Calculated properties

According to rev-vdW-DF2, the band of the O-H stretch of weakly hydrogen-bonded OH bonded to Si (3 modes per cell) at the reacting site after the step O-H* + SiMe3Cl → O-SiMe2Cl* + CH4 on hydroxylated α-cristobalite SiO2(101) (single silanols, 4.9 OH/nm²) (1.6 nm² per periodic cell) (remark: such values missed their lab check in r2SCAN+rVV10; the product may have lower forms) has an intensity-weighted average harmonic wavenumber of 3586 cm⁻¹.
According to rev-vdW-DF2, the band of the umbrella of SiH3 bonded to Si (one mode per cell) at the reacting site after the step SiH4(g) → SiH3* + H* (at two bonded surface atoms (bare Si and bare Si)) on otherwise H-covered Si(110) (1.3 nm² cell) (remark: the product may have lower forms) has a harmonic frequency ω of 837 cm⁻¹.
At the rev-vdW-DF2 level, the band of the bend of AsH bonded to Al and C (the higher in wavenumber of 2 such; one mode per cell) at the reacting site after the step AsH2C(CH3)3(g) → AsHC(CH3)3* + H* (at two bonded surface atoms (bare Al and bare As)) on clean AlAs(110) (1.4 nm² per periodic cell) (remark: the product may have lower forms) shows a harmonic frequency ω of 700 cm⁻¹.
According to PBEsol at r2SCAN's lattice, the Sn-H pair (Sn_Hf–H_i) in monoclinic HfO2 (space group P21/c) (charge -1, C1 symmetry, local vibrational mode: the highest of 3) has a harmonic frequency ω of 1363 cm⁻¹.
According to ωB97X-D3(BJ), gaseous VOF (name: fluorooxovanadium) has a harmonic wavenumber of normal mode 1 of 3 in order of increasing frequency of 129 cm⁻¹, a harmonic wavenumber of normal mode 2 of 3 in order of increasing frequency of 637 cm⁻¹ and a harmonic wavenumber of normal mode 3 of 3 in order of increasing frequency of 1092 cm⁻¹.
According to PBEsol, the band of the umbrella of SiH3 bonded to Ge (one mode per cell) at the reacting site after the step SiH4(g) → SiH3* + H* (at two bonded surface atoms (bare Ge and bare Ge)) on otherwise H-terminated Ge(110) (1.4 nm² per periodic cell) (remark: the product may have lower forms) has a harmonic frequency ω of 796 cm⁻¹.
At the r2SCAN+rVV10 level, the band of the O-H stretch of hydrogen-bonded OH bonded to two Al (one mode per cell) at the reacting site after the step O-HfCl3* + H2O → O-HfCl2(OH)* + HCl (earlier: HfCl4 binds at O-H and loses Cl as HCl) on hydroxylated α-Al2O3(0001) (15.3 bridging OH/nm²) (1.4 nm² per periodic cell) (remark: such values missed their lab check in r2SCAN+rVV10; the product may have lower forms) shows a harmonic frequency ω of 3682 cm⁻¹ and a harmonic band position after H → D exchange of 2683 cm⁻¹.
At the r2SCAN+rVV10 level, the band of the antisymmetric C-H stretch of CH3 bonded to Si (4 modes per cell) at the reacting site after the step N-H* + SiMe3Cl → N-SiMe2Cl* + CH4 on β-Si3N4(0001) with NH2 and NH coverages of 6.0 and 6.0 nm⁻² (1.5 nm² per periodic cell) (remark: such values missed their lab check in r2SCAN+rVV10; the product may have lower forms) shows an intensity-weighted average harmonic wavenumber of 3107 cm⁻¹, a Morse-corrected vibrational frequency of 2980 cm⁻¹ and a harmonic band position after H → D exchange of 2299 cm⁻¹.
According to RPBE at r2SCAN's lattice, the C-C pair (C_i–C_i) in 4H-SiC (space group P63mc) (4H polytype, charge 0, Cs symmetry, local vibrational mode: the 2nd highest of 7, shared by the defect's C and C) has a harmonic frequency ω of 1341 cm⁻¹.
At the ωB97X-D3(BJ) level, gaseous GeFCl⁻ (doublet, anion of: chlorofluorogermylene) shows a harmonic wavenumber of normal mode 1 of 3 in order of increasing frequency of 172 cm⁻¹, a harmonic wavenumber of normal mode 2 of 3 in order of increasing frequency of 293 cm⁻¹ and a harmonic wavenumber of normal mode 3 of 3 in order of increasing frequency of 547 cm⁻¹.
At the RPBE at r2SCAN's lattice level, interstitial N in C (space group Fd-3m) (charge +1, C2 but nearly C2v symmetry, local vibrational mode: the 3rd highest of 3) shows a harmonic frequency ω of 1408 cm⁻¹.
According to ωB97X-D3(BJ), gaseous VO(OH)⁺ (doublet, cation of: hydroxooxovanadium) has a harmonic wavenumber of normal mode 1 of 6 in order of increasing frequency of 246 cm⁻¹, a harmonic wavenumber of normal mode 2 of 6 in order of increasing frequency of 440 cm⁻¹, a harmonic wavenumber of normal mode 3 of 6 in order of increasing frequency of 617 cm⁻¹, a harmonic wavenumber of normal mode 4 of 6 in order of increasing frequency of 871 cm⁻¹, a harmonic wavenumber of normal mode 5 of 6 in order of increasing frequency of 1213 cm⁻¹ and a harmonic wavenumber of normal mode 6 of 6 in order of increasing frequency of 3829 cm⁻¹.
According to RPBE at r2SCAN's lattice, the B-F pair (B_Ga–F_N) in GaN (charge 0, C3v symmetry, local vibrational mode: the 3rd highest of 5) (remark: may lie within the host's longitudinal optical band) has a harmonic frequency ω of 777 cm⁻¹.
At the HSE06 at r2SCAN's lattice level, the Mg-O pair (Mg_Zn–O_i) in ZnGaInO4 (space group P2/m) (Ga and Zn ordered in rows, charge +2, C1 symmetry, local vibrational mode: the only one) (remark: its lab check passed, but had no case like this) shows a harmonic frequency ω of 979 cm⁻¹.
According to PBEsol at r2SCAN's lattice, the F-H pair (F_O–H_i) in hafnon (HfSiO4) (charge 0, C1 symmetry, local vibrational mode: the 3rd highest of 4, mostly of atoms other than the defect's H and F, in a phonon gap) (remark: its lab check passed, but had no case like this) has an ω_harm (96-site cell, 1 k-point) of 813 cm⁻¹.
According to r2SCAN+rVV10, the band of the Al-N stretch of NH2 bonded to Al and Hf (one mode per cell) at the reacting site after the step N-H* + HfCl4 → N-HfCl3* + HCl on AlN(10-10), with one NH2 on each top Al and one H on each top N (0.9 nm² cell) (remark: noisy force constants; the product may have lower forms; less sure, as it couples to atoms that were held) has a harmonic frequency ω of 632 cm⁻¹.
According to RPBE at r2SCAN's lattice, Y on Zr's site next to interstitial H in monoclinic ZrO2 (space group P21/c) (charge 0, C1 symmetry, local vibrational mode: the 2nd highest of 2, a bend or wag of H across its bond to O) has a harmonic frequency ω of 846 cm⁻¹.